Task: estimate the r2SCAN ΔSCF on r2SCAN+rVV10 geometries result for a surface C atom (bonded to 3 H, and to Cl of the adsorbate; 1.5 Å above the adsorbate-free surface's top heavy atom) beside reacted Cl2 (split into CH3Cl (with CH3 from the slab, with no bond to the surface) and Cl (on Si)) on α-cristobalite SiO2(101) surface with 4.9 Si-CH3 groups per nm² (0.61 nm⁻² coverage) (remark: its lab check passed, but had no case like this; other products may be lower).
Answer: BE(C 1s) relative to E_vac of the surface prior to adsorption (single-line experimental calibration) 291.21 eV

Q: What does r2SCAN ΔSCF on r2SCAN+rVV10 geometries give for a C atom (in C6H7; bonded to 3 C, and to Si of the surface) of reacted Pt(MeCp)Me3 (split into C8H13Pt (on Si) and CH3 (on Si)) on p(2×2) asymmetric-dimer reconstruction of clean Si(100) (0.85 nm⁻² coverage) (remark: its lab check passed, but had no case like this; other products may be lower)?
A: The BE(C 1s) relative to E_vac of the surface prior to adsorption (single-line experimental calibration) is 289.84 eV.

Task: estimate the r2SCAN ΔSCF on r2SCAN+rVV10 geometries result for a C atom (bonded to H, C and N; 3.0 Å above the adsorbate-free surface's top heavy atom) of intact adsorbed imidazole on uncovered (111) face of copper (1.14 nm⁻² coverage) (remark: its lab check passed, but had no case like this; the hole is probably overscreened in this small cell).
Answer: carbon 1s electron binding energy below the Fermi level after calibration against a single experimental peak 285.84 eV

Task: estimate the RPBE ΔSCF on r2SCAN+rVV10 geometries result for a C atom (bonded to H, 2 C and Ru; one of 6 alike) of intact adsorbed RuCp2 on uncovered (0001) face of ruthenium (0.99 nm⁻² coverage) (remark: its lab check passed, but had no case like this; partly dissociated, with a bond stretched by over 18%; at best metastable, as a reacted form is lower).
Answer: carbon 1s electron binding energy below the Fermi level after calibration against a single experimental peak 284.63 eV

Task: estimate the RPBE ΔSCF on r2SCAN+rVV10 geometries result for a C atom (bonded to 3 H and N; C-N 1.44 Å; one of 2 alike) of intact adsorbed Ti(NMe2)4 on bare, unpassivated (110) RuAl (1.00 nm⁻² coverage) (remark: its lab check passed, but had no case like this).
Answer: carbon 1s electron binding energy below the Fermi level after calibration against a single experimental peak 285.41 eV

Task: estimate the RPBE ΔSCF on r2SCAN+rVV10 geometries result for a C atom (bonded to 3 H and Si; one of 3 alike) of intact adsorbed SiMe3Cl on bare Rh(111) (coverage 1.01 per nm²) (remark: its lab check passed, but had no case like this; at best metastable, as a reacted form is lower; the hole is probably overscreened in this small cell).
Answer: carbon 1s electron binding energy below the Fermi level after calibration against a single experimental peak 284.11 eV

Q: What does HSE06 ΔSCF on r2SCAN+rVV10 geometries give for a C atom (in C3H8AlO2; bonded to H, O and 2 C) of the adsorbed product of the step O-AlMe(OiPr)* + H2O → O-Al(OH)(OiPr)* + CH4 (earlier: AlMe2(OiPr) monomer binds at O-H and loses Me as CH4) on a-InGaZnO4 functionalized with OH at 6.9 groups/nm² (0.86 nm⁻² coverage) (remark: its lab check passed, but had no case like this; one small patch, and a learned potential made the glass; the surface is metastable, as it has a lower form; the product may have lower forms)?
A: The BE(C 1s) relative to E_vac of the surface prior to adsorption (single-line experimental calibration) is 291.58 eV.

Task: estimate the r2SCAN ΔSCF on r2SCAN+rVV10 geometries result for a C atom (in C6H18HfN3; bonded to 3 H and N; one of 6 alike) of the adsorbed product of the step N-H* + HfCp(NMe2)3 → N-Hf(NMe2)3* + CpH on (0001)-oriented β-Si3N4 with surface concentrations of 6.0 × 10¹⁴ NH2/cm² and 6.0 × 10¹⁴ NH/cm² (0.67 nm⁻² coverage) (remark: its lab check passed, but had no case like this; the product may have lower forms).
Answer: BE(C 1s) relative to E_vac of the surface prior to adsorption (single-line experimental calibration) 289.22 eV

Q: What does PBEsol ΔSCF on r2SCAN+rVV10 geometries give for a C atom (bonded to H and 2 C) of intact adsorbed hexafluoroacetylacetone (enol) on clean monoclinic HfO2(-111) surface (0.76 nm⁻² coverage) (remark: its lab check passed, but had no case like this; at best metastable, as a reacted form is lower)?
A: The BE(C 1s) relative to E_vac of the surface prior to adsorption (single-line experimental calibration) is 289.76 eV.

Task: estimate the PBEsol ΔSCF on r2SCAN+rVV10 geometries result for a C atom (bonded to 2 H, O and C; one of 4 alike) of intact adsorbed Si(OEt)4 on uncovered (111) face of iridium (0.98 nm⁻² coverage) (remark: its lab check passed, but had no case like this).
Answer: carbon 1s electron binding energy below the Fermi level after calibration against a single experimental peak 285.99 eV

Q: What does PBEsol ΔSCF on r2SCAN+rVV10 geometries give for a C atom (in C3H8N; bonded to 3 H and N) of the adsorbed product of the step Hf(NEtMe)4 → Hf(NEtMe)3* + NEtMe* on bare TiN(100) (coverage 0.86 per nm²) (remark: its lab check passed, but had no case like this; the product may have lower forms; the hole is probably overscreened in this small cell)?
A: The carbon 1s electron binding energy below the Fermi level after calibration against a single experimental peak is 286.08 eV.

Task: estimate the RPBE ΔSCF on r2SCAN+rVV10 geometries result for a C atom (bonded to H and 2 C; the 3rd highest in binding energy of 3 such) of gaseous phenol (isolated-molecule calculation).
Answer: C 1s CEBE (vs. vacuum, calibrated to one measured line) 289.94 eV and XPS chemical shift of C 1s vs. C bonded to 4 H in CH4(g) -0.90 eV

Task: estimate the RPBE ΔSCF on r2SCAN+rVV10 geometries result for a C atom (bonded to 2 H, O and C; one of 4 alike) of intact adsorbed Si(OEt)4 on CoSi2(111) (bare, Si-Co-Si termination) (0.91 nm⁻² coverage) (remark: its lab check passed, but had no case like this).
Answer: carbon 1s electron binding energy below the Fermi level after calibration against a single experimental peak 286.34 eV

Task: estimate the PBEsol ΔSCF on r2SCAN+rVV10 geometries result for a surface C atom (bonded to 4 C; 0.7 Å below the surface's top heavy atom; one of 16 alike) of bare diamond(100), with symmetric dimers (2×1).
Answer: C 1s CEBE (vs. vacuum, calibrated to one measured line) 291.00 eV and C 1s chemical shift referenced to the substrate's own C 1s line -0.06 eV

Q: What does r2SCAN ΔSCF on r2SCAN+rVV10 geometries give for a C atom (bonded to 3 C and Sc; one of 3 alike) of gaseous tris(methylcyclopentadienyl)scandium (Sc(MeCp)3) (isolated-molecule calculation) (remark: its lab check passed, but lacked some of these elements)?
A: The C 1s CEBE (vs. vacuum, calibrated to one measured line) is 289.69 eV, the XPS chemical shift of C 1s vs. C bonded to 4 H in CH4(g) is -1.15 eV, the C 1s BE shift, initial-state part (reference: C bonded to 4 H in gas-phase CH4) is 0.72 eV and the screening contribution to the C 1s binding energy shift with respect to C bound to 4 H atoms in gaseous CH4 is -1.87 eV.

Task: estimate the r2SCAN ΔSCF on r2SCAN+rVV10 geometries result for a C atom (in C2H6N; bonded to 3 H and N; one of 2 alike) of the adsorbed product of the step SiMe3(NMe2) → SiMe3* + NMe2* on bare rutile-phase TiO2 (110) substrate (0.87 nm⁻² coverage) (remark: its lab check passed, but had no case like this; the product may have lower forms).
Answer: BE(C 1s) relative to E_vac of the surface prior to adsorption (single-line experimental calibration) 291.07 eV

Task: estimate the RPBE ΔSCF on r2SCAN+rVV10 geometries result for a C atom (bonded to 3 H and Si; one of 4 alike) of gaseous tetramethylsilane (SiMe4) (isolated-molecule calculation).
Answer: C 1s CEBE (vs. vacuum, calibrated to one measured line) 289.72 eV and XPS chemical shift of C 1s vs. C bonded to 4 H in CH4(g) -1.12 eV

Q: What does r2SCAN ΔSCF on r2SCAN+rVV10 geometries give for a C atom (in C2H5Zn; bonded to 3 H and C) of reacted ZnEt2 (split into C2H5Zn (on Mo) and C2H5 (on Mo)) on Mo(110), with half a layer of O in threefold hollows (2×1) (coverage 0.89 per nm²) (remark: its lab check passed, but had no case like this; other products may be lower)?
A: The carbon 1s electron binding energy below the Fermi level after calibration against a single experimental peak is 284.19 eV.

Task: estimate the r2SCAN ΔSCF on r2SCAN+rVV10 geometries result for a C atom (bonded to 2 N and C) of gaseous N,N'-dimethylacetamidine (HMe-amd) (isolated-molecule calculation).
Answer: C 1s CEBE (vs. vacuum, calibrated to one measured line) 292.06 eV, XPS chemical shift of C 1s vs. C bonded to 4 H in CH4(g) 1.22 eV, C 1s BE shift, initial-state part (reference: C bonded to 4 H in gas-phase CH4) 2.17 eV and screening contribution to the C 1s binding energy shift with respect to C bound to 4 H atoms in gaseous CH4 -0.95 eV

Task: estimate the HSE06 ΔSCF on r2SCAN+rVV10 geometries result for a C atom (bonded to 2 O and C) of intact adsorbed EtCOOH on a-Al2O3 functionalized with OH at 7.2 groups/nm² (0.90 nm⁻² coverage) (remark: one small patch, and a learned potential made the glass; the surface is metastable, as it has a lower form; less sure, as electrons probably drifted into a level that the hole pulls down).
Answer: BE(C 1s) relative to E_vac of the surface prior to adsorption (single-line experimental calibration) 295.24 eV

Task: estimate the r2SCAN ΔSCF on r2SCAN+rVV10 geometries result for a C atom (in C6H18HfN3; bonded to 3 H and N; one of 6 alike) of the adsorbed product of the step O-H* + Hf(NMe2)4 → O-Hf(NMe2)3* + HNMe2 on (110) surface of GaAs with one OH group bound to each outermost gallium atom and one hydrogen atom to each outermost arsenic atom (0.74 nm⁻² coverage) (remark: its lab check passed, but had no case like this; the surface is metastable, as it has a lower form; the product may have lower forms).
Answer: BE(C 1s) relative to E_vac of the surface prior to adsorption (single-line experimental calibration) 290.11 eV

Task: estimate the HSE06 ΔSCF on r2SCAN+rVV10 geometries result for a C atom (bonded to 3 H and Si; one of 3 alike) of gaseous methoxytrimethylsilane (SiMe3(OMe)) (isolated-molecule calculation).
Answer: C 1s CEBE (vs. vacuum, calibrated to one measured line) 289.85 eV and XPS chemical shift of C 1s vs. C bonded to 4 H in CH4(g) -0.99 eV

Task: estimate the r2SCAN ΔSCF on r2SCAN+rVV10 geometries result for a C atom (bonded to O and Ni; one of 2 alike) of intact adsorbed Ni(CO)4 on bare, unpassivated (110) NiAl (1.08 nm⁻² coverage) (remark: its lab check passed, but had no case like this; partly dissociated, with a bond stretched by over 18%; at best metastable, as a reacted form is lower).
Answer: carbon 1s electron binding energy below the Fermi level after calibration against a single experimental peak 286.48 eV

Q: What does r2SCAN ΔSCF on r2SCAN+rVV10 geometries give for a C atom (bonded to O and Mo, and to 3 W of the surface; one of 3 alike) of intact adsorbed Mo(CO)6 on bare W(110) (coverage 0.88 per nm²) (remark: its lab check passed, but had no case like this; at best metastable, as a reacted form is lower)?
A: The carbon 1s electron binding energy below the Fermi level after calibration against a single experimental peak is 284.50 eV.

Q: What does RPBE ΔSCF on r2SCAN+rVV10 geometries give for a C atom (bonded to H, 2 C and Mg, and to Ti of the surface) of intact adsorbed MgCp2 on pristine C54 TiSi2(001) (0.64 nm⁻² coverage) (remark: its lab check passed, but had no case like this; the thin slab distorts; the surface is metastable, as it has a lower form; partly dissociated, with a bond stretched by over 18%)?
A: The carbon 1s electron binding energy below the Fermi level after calibration against a single experimental peak is 284.41 eV.

Q: What does PBEsol ΔSCF on r2SCAN+rVV10 geometries give for a C atom (in C2H6N; bonded to 3 H and N; C-N 1.47 Å) of the adsorbed product of the step Hf(NMe2)4 → Hf(NMe2)3* + NMe2* on bare, unpassivated (10-10) AlN (1.08 nm⁻² coverage) (remark: its lab check passed, but had no case like this; the product may have lower forms)?
A: The BE(C 1s) relative to E_vac of the surface prior to adsorption (single-line experimental calibration) is 289.97 eV.

Q: What does r2SCAN ΔSCF on r2SCAN+rVV10 geometries give for a C atom (in C4H10Al; bonded to 2 H, C and Al; one of 2 alike) of reacted AlEt3 (split into C4H10Al (on Ge) and C2H5 (on Si)) on Si0.5Ge0.5(100)-(2×1):H with one H per dimer atom (0.82 nm⁻² coverage) (remark: its lab check passed, but had no case like this; one random arrangement of the alloy; other products may be lower)?
A: The BE(C 1s) relative to E_vac of the surface prior to adsorption (single-line experimental calibration) is 288.42 eV.

Q: What does PBEsol ΔSCF on r2SCAN+rVV10 geometries give for a C atom (bonded to 3 H and Si; one of 3 alike) of intact adsorbed SiMe3Cl on NiSi(010) (clean surface, Pnma indexing, b = shortest axis) (0.89 nm⁻² coverage) (remark: its lab check passed, but had no case like this; the thin slab distorts; the surface is metastable, as it has a lower form; at best metastable, as a reacted form is lower; the hole is probably overscreened in this small cell)?
A: The carbon 1s electron binding energy below the Fermi level after calibration against a single experimental peak is 284.55 eV.

Q: What does PBEsol ΔSCF on r2SCAN+rVV10 geometries give for a C atom (bonded to 3 H and C; one of 2 alike) of gaseous acetone (isolated-molecule calculation)?
A: The C 1s CEBE (vs. vacuum, calibrated to one measured line) is 291.13 eV and the XPS chemical shift of C 1s vs. C bonded to 4 H in CH4(g) is 0.29 eV.

Task: estimate the PBEsol ΔSCF on r2SCAN+rVV10 geometries result for a C atom (in C3H9Si; bonded to 3 H and Si; C-Si 1.88 Å) of the adsorbed product of the step SiMe3(NMe2) → SiMe3* + NMe2* on uncovered (111) face of In2O3 in its bixbyite form (0.56 nm⁻² coverage) (remark: its lab check passed, but had no case like this; the product may have lower forms).
Answer: BE(C 1s) relative to E_vac of the surface prior to adsorption (single-line experimental calibration) 289.54 eV

Task: estimate the PBEsol ΔSCF on r2SCAN+rVV10 geometries result for a C atom (bonded to 2 H, O and C; one of 5 alike) of gaseous pentaethoxotantalum (Ta(OEt)5) (isolated molecule) (remark: its lab check passed, but lacked some of these elements).
Answer: C 1s CEBE (vs. vacuum, calibrated to one measured line) 291.67 eV and XPS chemical shift of C 1s vs. C bonded to 4 H in CH4(g) 0.83 eV